Calculated properties

rev-vdW-DF2 predicts that the band of the antisymmetric Hf-O stretch of O bonded to C and Hf (mixed with the O-C stretch of CH3 bonded to O; one mode per cell) at the reacting site before the step O-H* + O-Hf(OMe)3* → (O)2Hf(OMe)2* + MeOH (earlier: Hf(OMe)4 monomer binds at O-H and loses OMe as MeOH) on a-SiO2 surface at a coverage of 4.1 OH/nm² (supercell cross-section 1.5 nm²) (remark: not checked against measurements; one small patch, and a learned potential made the glass; less sure, as it couples to atoms that were held) has an absolute IR intensity A per cell (E-field perpendicular to the surface) of 21 km/mol.

rev-vdW-DF2 gives the band of the symmetric N-H stretch of NH2 bonded to Ge (one mode per cell) at the reacting site after the step NH3(g) → NH2* + H* (at neighbouring atoms of two dimers in one row (bare Ge and bare Ge)) on clean Si(001)-2×1 (2.4 nm² cell) (remark: not checked against measurements; the product may have lower forms) an absolute IR intensity A per cell (E-field perpendicular to the surface) of 1.6 km/mol.

rev-vdW-DF2 gives the band of the Si-N stretch of NH2 bonded to Hf and Si (4 modes per cell) at the reacting site after the step N-H* + HfCl4 → N-HfCl3* + HCl on β-Si3N4(0001) surface terminated with 6.0 NH2 and 6.0 NH per nm² (supercell cross-section 1.5 nm²) (remark: not checked against measurements; the product may have lower forms) an absolute IR intensity A per cell (E-field perpendicular to the surface) of 160 km/mol.

r²SCAN+rVV10 predicts that the band of the Al-C stretch of CH3 bonded to Al (mixed with the motion of the slab's own bonds; one mode per cell) at the reacting site after the step AlMe2* → AlMe* + Me* (earlier: AlMe3 monomer dissociates at its bond to Me) on adsorbate-free amorphous InGaZnO4 (supercell cross-section 1.2 nm²) (remark: not checked against measurements; one small patch, and a learned potential made the glass; the product may have lower forms) has an absolute IR intensity A per cell (E-field perpendicular to the surface) of 0.1 km/mol.